r2SCAN run on Y5Rh2Pt (Fmmm), neutral Y-on-Rh antisite, 32-atom cell, from the pure elements finished: defect formation energy = 4.4 eV
PBEsol run on AlIn3Ge4O14 (R-3m, #166) finished: mean electron mass = 0.21 m_e
PET-OMat-S (machine-learned potential) run on Fe3Co2Pd (P4/mmm, #123), (101) face, 10.4 Å film finished: surface energy = 2.2 J/m2
r2SCAN run on Ag3CuCo2Sn2 (R-3m, #166), Pt_Cu defect, 1 in 4 finished: density of states within about 0.4 eV of the Fermi level = 0.445 states/eV per atom, spin polarisation near the Fermi level = -32.37 %, largest spin moment on one atom = 1.472 μB
HSE06 run on SrMgH4 (Cmc21), K substituting for Sr, 25% K finished: calculated widest gap near the Fermi level = 3.418 eV, calculated gap between filled and empty levels = 0.000 eV
SCAN+rVV10 run on Ti6VSb2 (P-62m), Sn substituting for Sb, 1 in 6 finished: substitution energy = 0.4 eV
HSE06 run on LiSnS2 (R-3m), neutral Li interstitial, 28-atom cell (remark: doubtful: the cells may differ in a second way, such as a distortion that only some of them made, so their differences needn't come from the stated change) finished: density of states within about 0.4 eV of the Fermi level = 0.061 states/eV per atom
AM05 run on K2PdS2 (Cmc21), (010) surface, 11.5 Å film (remark: doubtful: it includes the strain energy of another functional's geometry) finished: surface energy = 0.5 J/m2